rev-vdW-DF2 run on bare TiN(100) surface with no adsorbates, band of the Ti-O stretch of O bonded to Mo and Ti (the lower in wavenumber of 2 such; one mode per cell) at the reacting site after the step MoO2Cl2 → MoO2Cl* + Cl*, 1.2 nm² cell (remark: not checked against measurements; the product may have lower forms) finished: infrared intensity (per cell, field normal to the surface) = 2.2 km/mol
DFT (r2SCAN) run on cubic Sc2O3 (space group Ia-3), interstitial Be, in the lowest form on its migration path (remark: not checked against measurements) finished: relaxation volume (charge +2, Fermi level at the valence band top) = 8.4 Å³, relaxation volume (charge +2, Fermi level at the conduction band bottom) = 11.0 Å³
DFT (r2SCAN) run on N vacancy near the interface of a SiO2 layer on the polar faces of Al0.25Ga0.75N, 3.9 Å into the Al0.25Ga0.75N from interface 1, the metal face, (0001), of Al0.25Ga0.75N against SiO2, at a site bonded to 2 Al + 2 Ga, Fermi level at the VBM of Al0.25Ga0.75N, against N2 molecules (remark: one site in one model; not checked against measurements) finished: formation energy (charge -1) = 7.84 eV
hybrid DFT (HSE06) run on indium vacancy near the interface between Al2O3 and As-terminated In0.5Ga0.5As(001), 8.4 Å into the In0.5Ga0.5As from interface 2, the lower As-terminated (001) face of In0.5Ga0.5As against Al2O3, at a site bonded to 4 As (remark: one site in one model; a broken-symmetry spin state; this method missed its lab check) finished: effective correlation energy U (charge -2) = 0.26 eV
r²SCAN + T-matrix and Boltzmann transport run on bixbyite In2O3 (space group Ia-3), Au on In's site, S6-symmetric In site, neutral, 1e20 defects/cm³ (remark: this method missed its lab check) finished: mean phonon-defect scattering rate (0.5 THz) = 0.038 ns⁻¹, mean phonon-defect scattering rate (1 THz) = 0.55 ns⁻¹, mean phonon-defect scattering rate (1.5 THz) = 3.0 ns⁻¹, mean phonon-defect scattering rate (2 THz) = 12 ns⁻¹, mean phonon-defect scattering rate (3 THz) = 42 ns⁻¹, mean phonon-defect scattering rate (4 THz) = 53 ns⁻¹
DFT (r2SCAN) run on monoclinic Ga2O3, complex of a vacancy on the Ga sublattice and Ca on the Ga site (V_{Ga}–Ca_{Ga}), on the Ga site with 4 O neighbours at a mean 1.84 Å and the Ga site with 4 O neighbours at a mean 1.84 Å, net spin 3 μB at charge +3 and 4 μB at charge +2 (remark: it has rearranged away from the named sites; the same atoms are lower as another defect; the spin is unsure; one charge is never the lowest (negative U); one vibration describes it poorly; one charge would lose its carrier to a band; from an extrapolated curve; such barriers missed their lab check, and real ones can be far lower) finished: classical capture barrier from the configuration-coordinate curves (electron capture at charge +3) = 0.00 eV, Marcus capture barrier (electron capture at charge +3) = 0.00 eV
ωB97M-V//r²SCAN+rVV10 run on N2H4 on the α-cristobalite SiO2(101) facet with 4.9 F atoms per nm², coverage 0.61 per nm², intact (remark: not checked against measurements) finished: adsorption energy (negative if bound) = -0.54 eV
DFT (r2SCAN) run on wurtzite BeO, B on the Be site (B_{Be}), net spin 1 μB at charge -2 and 0 μB at charge -3, in a metastable form at charge -2 (remark: one charge is never the lowest (negative U)) finished: mass-weighted displacement ΔQ between the charge states (-2/-3) = 4.19 amu^½ Å, largest displacement of an atom between the charge states (-2/-3) = 0.73 Å
DD-r²SCAN run on w-AlN, complex of a vacancy on the Al sublattice and Ga on the Al site (V_{Al}–Ga_{Al}), net spin 1 μB at charge -2 and 0 μB at charge -3, in a metastable form at charge -2 (remark: such barriers missed their lab check, and real ones can be far lower) finished: classical capture barrier from the configuration-coordinate curves (electron capture at charge -2) = 1.70 eV, Marcus capture barrier (electron capture at charge -2) = 1.75 eV, Marcus capture barrier (hole capture at charge -3) = 2.02 eV
PBE0-D3(BJ) on r²SCAN+rVV10 geometries run on amorphous SiOₓ with x = 1.75 (modelled as Si40O70), reaction Si-O + HBr → Si-Br + H-O of one molecule with one Si-O bond, lowest found in a search over such bonds (remark: the same calculation in r2SCAN+rVV10 missed its lab check on reaction energies; the glass is a bond-switching model) finished: reaction energy (from the free gas and the empty glass, negative if favourable) = -0.49 eV
binary-encounter-Bethe (BEB) theory on G0W0 levels//ωB97X-D3(BJ) run on gaseous MgF(NH2), name: amidofluoromagnesium (remark: not checked against measurements) finished: electron-impact ionization rate coefficient (Maxwellian electrons, kT = 2 eV) = 2e-16 m³/s, electron-impact ionization rate coefficient (Maxwellian electrons, kT = 3 eV) = 1.5e-15 m³/s, electron-impact ionization rate coefficient (Maxwellian electrons, kT = 5 eV) = 9.2e-15 m³/s, electron-impact ionization rate coefficient (Maxwellian electrons, kT = 10 eV) = 4.6e-14 m³/s
ωB97X-D3(BJ) run on transition state of the gas-phase protolysis Ru(C2H5)Cp(CO)2 + CH3CH2OH → Ru(CH3CH2O)(C2H5)(CO)2 + CpH, singlet path finished: Ru-C distance (breaking bond) = 2.49 Å, Ru-C Mayer bond order (breaking bond) = 0.70, H-O distance (breaking bond) = 1.39 Å, H-O Mayer bond order (breaking bond) = 0.25, Ru-O distance (forming bond) = 2.04 Å, Ru-O Mayer bond order (forming bond) = 0.46
DFT (r2SCAN) run on diffusion of the pair of substitutional Cl and a vacancy on Si sites along the (103)[010] symmetric tilt grain boundary in C11b MoSi2 (remark: not checked against measurements) finished: migration barrier (along [010]) = 2.32 eV, migration barrier (along [-301]) = 2.93 eV, migration barrier in the easiest direction minus the bulk's = 0.80 eV, migration barrier in the easiest direction minus the bulk's, plus the segregation energy = -0.64 eV
DFT (r2SCAN) run on amorphous In-Ga-Zn oxide (In:Ga:Zn = 1:4:1), O atom (bonded to 1 In and 3 Ga; 3.44 Å from the defect) at interstitial H (charge +1; as a hydroxyl; nearest metals Ga at 2.3 Å, Zn at 2.3 Å, Ga at 2.4 Å, Ga at 2.5 Å and In at 2.8 Å) (remark: such values missed their lab check; a learned potential made the glass) finished: quadrupole coupling C_Q of ¹⁷O = 3.65 MHz, field-gradient asymmetry η = 0.48
DFT (r2SCAN) run on regular C–C bond carrying 2 additional H atoms, near the interface of SiO2 on the polar faces of SiC (4H), structural model 4, 1.1 Å into the 4H-SiC from interface 1, the Si face, (0001), of 4H-SiC against SiO2 (remark: one site in one model; a metastable level in HSE06; the passivant doesn't stay bonded at the defect; its depth differs with its charge; the same calculation in HSE06 missed its lab check) finished: transition level above valence band of 4H-SiC (+2/+1) = 0.52 eV
harmonic transition-state theory on r²SCAN+rVV10//rev-vdW-DF2 run on the reaction CHCCHCHO* → CHCCHCO* + H* on Rh(100) (remark: the same calculation in rev-vdW-DF2 missed its lab check on barriers) finished: log10 of the forward rate constant in s⁻¹ (200 °C) = 7.2, log10 of the forward rate constant in s⁻¹ (300 °C) = 8.3, log10 of the forward rate constant in s⁻¹ (400 °C) = 9.2, log10 of the backward rate constant in s⁻¹ (300 °C, per site at unit coverages) = 6.4